Simulation summary

| crystal | symmetry | functional | elastic bulk modulus [GPa] |
|---|---|---|---|
| AlTa7N8 | Fm-3m | DFT-r2SCAN | 336 |